{"formula": "amorphous Si₃N₄ with 4.3 NH₂ and 4.3 NH per 100 Å² of surface", "case": "reaction N-H* + Hf(NMe2)4 → N-Hf(NMe2)3* + HNMe2 (Hf(NMe2)4 = tetrakis(dimethylamido)hafnium) at a full inhibitor layer of pivalic acid (bound by tBuCOOH + NH2* → C5H9O2* + NH3; 3.4 per nm²), less one molecule per cell,, 1.16 nm² cell, gas at 10 Pa", "xc": "transition-state theory on HSE06-D3(BJ)//r2SCAN+rVV10", "remark": "not checked against measurements; its edge-sharing tetrahedra may be unusually reactive; one patch of a glass that a learned potential made; the slab has a lower form; with estimated vibrations", "log₁₀ of the net reaction rate per surface site (s⁻¹) at 150 °C, side reactions ignored": -28.9, "log₁₀ of the net reaction rate per surface site (s⁻¹) at 250 °C, side reactions ignored": -24.6, "log₁₀ of the net reaction rate per surface site (s⁻¹) at 350 °C, side reactions ignored": -21.7}
{"formula": "amorphous SiO₂ with 4.1 OH/nm²", "case": "reaction O-H* + Hf(OiPr)4 → O-Hf(OiPr)3* + iPrOH (Hf(OiPr)4 = tetraisopropoxohafnium) at a full inhibitor layer of bis(dimethylamino)dimethylsilane (bound by SiMe2(NMe2)2 + H* → SiC4H12N* + C2H7N; 2.1 per nm²), 1.45 nm² cell, gas at 10 Pa", "xc": "transition-state theory on ωB97M-V//r2SCAN+rVV10", "remark": "not checked against measurements; an unconfirmed saddle; one patch of a glass that a learned potential made; the separated products may be too high; the slab has a lower form; with estimated vibrations", "log₁₀ of the net reaction rate per surface site (s⁻¹) at 150 °C, side reactions ignored": 0.6, "log₁₀ of the net reaction rate per surface site (s⁻¹) at 250 °C, side reactions ignored": -0.5, "log₁₀ of the net reaction rate per surface site (s⁻¹) at 350 °C, side reactions ignored": -1.2}
{"formula": "amorphous HfO₂ with 6.7 OH/nm²", "case": "reaction Zr(NMe2)4 → ZrC8H24N4(H)* (in which the surface's O-H bond parts, with what it took from the surface in brackets; Zr(NMe2)4 = tetrakis(dimethylamido)zirconium), 1.19 nm² cell, gas at 10 Pa", "xc": "transition-state theory on optB88-vdW//r2SCAN+rVV10", "remark": "r2SCAN+rVV10 missed its lab check on sticking probabilities; from a constrained structure, not a true saddle; one patch of a glass that a learned potential made; the product can fall back, so it assumes a further step that takes 1 s; with estimated vibrations", "log₁₀ of the net reaction rate per surface site (s⁻¹) at 150 °C, side reactions ignored": 4.2, "log₁₀ of the net reaction rate per surface site (s⁻¹) at 250 °C, side reactions ignored": 4.1, "log₁₀ of the net reaction rate per surface site (s⁻¹) at 350 °C, side reactions ignored": 1.3, "log₁₀ of the net reaction rate per surface site (s⁻¹) at 450 °C, side reactions ignored": -1.7}
{"formula": "amorphous Al2O3 with 7.2 OH per nm²", "case": "reaction MoF6 → MoF5* + F* at a full inhibitor layer of (dimethylamino)trimethylsilane (bound by SiMe3(NMe2) + H* → SiC3H9* + C2H7N; 2.7 per nm²), 1.11 nm² cell, gas at 10 Pa", "xc": "transition-state theory on optB88-vdW//r2SCAN+rVV10", "remark": "not checked against measurements; one patch of a glass that a learned potential made; the slab has a lower form; with estimated vibrations", "log₁₀ of the net reaction rate per surface site (s⁻¹) at 250 °C, side reactions ignored": -19.7, "log₁₀ of the net reaction rate per surface site (s⁻¹) at 400 °C, side reactions ignored": -15.6, "log₁₀ of the net reaction rate per surface site (s⁻¹) at 550 °C, side reactions ignored": -13.3}
{"formula": "(110)-oriented W with a (2×1) superstructure of O in threefold hollows (one O per two surface W atoms)", "case": "reaction aniline → NHPh* + H* (by N-H scission, on the surface's metal atoms), 1.13 nm² cell, gas at 10 Pa", "xc": "transition-state theory on rev-vdW-DF2//r2SCAN+rVV10", "remark": "this method missed its lab check on sticking probabilities; assumes that the H is carried off; with estimated vibrations", "log₁₀ of the net reaction rate per surface site (s⁻¹) at 150 °C, side reactions ignored": 0.8, "log₁₀ of the net reaction rate per surface site (s⁻¹) at 250 °C, side reactions ignored": 0.5, "log₁₀ of the net reaction rate per surface site (s⁻¹) at 350 °C, side reactions ignored": 0.3, "log₁₀ of the net reaction rate per surface site (s⁻¹) at 450 °C, side reactions ignored": 0.1}
{"formula": "Ru(0001) (clean surface)", "case": "reaction HfCp(NMe2)3 → Hf(C5H5)(NMe2)2* + NMe2* (HfCp(NMe2)3 = (cyclopentadienyl)tris(dimethylamido)hafnium) at a full inhibitor layer of 1,3-dimethylimidazol-2-ylidene (bound by IMe → C5H7N2* + ½ H2; 3.8 per nm²), 1.57 nm² cell, gas at 10 Pa", "xc": "transition-state theory on r2SCAN+rVV10", "remark": "not checked against measurements; a surface atom is drawn up, over an unknown barrier; from a constrained structure, not a true saddle; the final products' energy is unknown; with estimated vibrations", "log₁₀ of the net reaction rate per surface site (s⁻¹) at 150 °C, side reactions ignored": -67.0, "log₁₀ of the net reaction rate per surface site (s⁻¹) at 250 °C, side reactions ignored": -55.5, "log₁₀ of the net reaction rate per surface site (s⁻¹) at 350 °C, side reactions ignored": -47.7}
{"formula": "bare TiN(100)", "case": "reaction benzaldehyde → C7H5O* + H* (by C-H scission, with the H going to the surface's N), 1.16 nm² cell, gas at 10 Pa", "xc": "transition-state theory on r2SCAN+rVV10", "remark": "this method missed its lab check on sticking probabilities; the product can fall back, so it assumes a further step that takes 1 s; with estimated vibrations", "log₁₀ of the net reaction rate per surface site (s⁻¹) at 150 °C, side reactions ignored": -24.7, "log₁₀ of the net reaction rate per surface site (s⁻¹) at 250 °C, side reactions ignored": -20.0, "log₁₀ of the net reaction rate per surface site (s⁻¹) at 350 °C, side reactions ignored": -16.8, "log₁₀ of the net reaction rate per surface site (s⁻¹) at 450 °C, side reactions ignored": -14.5}
{"formula": "Cu(111) (clean surface)", "case": "reaction Ru(EtCp)(NC4H4) → C11H12NRu* + H* (by C-H scission; Ru(EtCp)(NC4H4) = (ethylcyclopentadienyl)(pyrrolyl)ruthenium), 0.88 nm² cell, gas at 10 Pa", "xc": "transition-state theory on rev-vdW-DF2//r2SCAN+rVV10", "remark": "this method missed its lab check on sticking probabilities; a lower, reacted state exists; assumes that the H is carried off; crowded by its periodic images; with estimated vibrations", "log₁₀ of the net reaction rate per surface site (s⁻¹) at 150 °C, side reactions ignored": -5.6, "log₁₀ of the net reaction rate per surface site (s⁻¹) at 250 °C, side reactions ignored": -4.1, "log₁₀ of the net reaction rate per surface site (s⁻¹) at 350 °C, side reactions ignored": -3.5, "log₁₀ of the net reaction rate per surface site (s⁻¹) at 450 °C, side reactions ignored": -3.0}
{"formula": "Mo(110) (clean surface)", "case": "reaction Mo(NtBu)2(NMe2)2 → Mo(NtBu)(NMe2)2* + NtBu* (Mo(NtBu)2(NMe2)2 = bis(tert-butylimido)bis(dimethylamido)molybdenum) at a full inhibitor layer of bis(dimethylamino)dimethylsilane (bound by SiMe2(NMe2)2 → SiC6H17N2* + ½ H2; 2.0 per nm²), 1.54 nm² cell, gas at 10 Pa", "xc": "transition-state theory on r2SCAN+rVV10", "remark": "not checked against measurements; from a constrained structure, not a true saddle; its electronic state is in doubt; the final products' energy is unknown; with estimated vibrations", "log₁₀ of the net reaction rate per surface site (s⁻¹) at 150 °C, side reactions ignored": -70.5, "log₁₀ of the net reaction rate per surface site (s⁻¹) at 250 °C, side reactions ignored": -58.2, "log₁₀ of the net reaction rate per surface site (s⁻¹) at 350 °C, side reactions ignored": -49.9}